Computed values

r²SCAN run on the Ni vacancy on Al-terminated D513 Ni2Al3(10-10), ideal cut, lowest-energy termination (remark: not checked against measurements; its lowest form is Al vacancy plus Al on Ni's site; a lower path may exist) finished: Vineyard prefactor for hopping along [010] = 170 THz, magnitude of the imaginary mode frequency at the saddle point for the hop along [010] = 2.3 THz
r2SCAN+rVV10 run on a-SiO2 with 4.1 surface OH sites per nm², band of the bend of OH bonded to Si (mixed with the Si-O stretch of OH bonded to Si; the higher in wavenumber of 2 such; 2 modes per cell) at the reacting site before the step O-H* + O-MoCl4* → (O)2MoCl3* + HCl (earlier: MoCl5 binds at O-H and loses Cl as HCl), 1.5 nm² cell (remark: not checked against measurements; one small patch, and a learned potential made the glass) finished: IR band intensity per simulation cell (electric field along the surface normal) = 25 km/mol